Computed values

With GGA-PBEsol, we obtain for triclinic Zr₆RuS (P1̄) a bulk modulus K of 117 GPa.

With GGA-PBEsol, we obtain for G-phase MnAl₁₂ (biaxially strained by +1.5% in the (001) plane) a V/N of 16 Å³ per atom.

With r²SCAN+D3(BJ), we obtain for Sn3SiS4Se4 (P2/m) (-0.75% biaxial strain in the (100) plane) an orientationally averaged effective hole mass (harmonic average) of 0.476 m_e, a strain energy of 1.434 meV atom⁻¹ and a half-trace of the in-plane stress tensor (compression negative) of -1.249 GPa.

With r2SCAN meta-GGA, we obtain for Ti4GeN2 (Cmcm) (+1.5% uniaxial strain along [100]) a unit-cell parameter a of 3.237 Å, a b-axis length of 10.15 Å, a c-axis lattice parameter of 10.59 Å, a crystallographic density D_x of 5.576 g/cm3, a mean NN distance of 2.150 Å and a distance from titanium to the closest atom in its first coordination shell of 2.060 Å.

With PET-OMat-S (machine-learned potential), we obtain for tetragonal HfTiMoPd (P4mm) a formation enthalpy of -0.4 eV atom⁻¹.

With GGA-PBEsol, we obtain for CrFe5Al2 (I4/mmm) (+1.2% uniaxial strain along [001]) a V/N of 11 Å³ per atom.

Calculations on orthorhombic BaCaSnO₄ (Cmc2₁) with r2SCAN meta-GGA yield a V/N of 15 Å³ per atom.

Calculations on orthorhombic Ca₃PSb (Pmmn) with PET-OMAD-S (machine-learned potential) yield a V/N of 28 Å³ per atom.

Calculations on tetragonal Ba₃Tl₂O₆ (I4/mmm) with GGA-PBEsol yield a reflectivity R(λ = 589 nm) of 17.58 %, a refractive index at a wavelength of 589 nm of 2.296, an extinction coefficient k at 589 nm of 0.529, a refractive index at a wavelength of 193 nm of 1.880 and an extinction coefficient k at 193 nm of 1.021.

With GGA-PBEsol, we obtain for rhombohedral Ag₆Co (R3̄) (remark: doubtful: two programs disagree under PBEsol) a DOS within ~0.2 eV of E_F of 0.646 states/eV per atom.

With GGA-PBEsol, we obtain for monoclinic Ca₂GeS₃ (C2/c) (remark: without LO-TO splitting) a top zone-centre optical mode of 267 1/cm.

With PET-OMat-S (machine-learned potential), we obtain for tetragonal ZrTiCo₂ (P4/mmm) (P4/mmm atomic arrangement with 67% mixed pairs) a V/N of 15 Å³ per atom.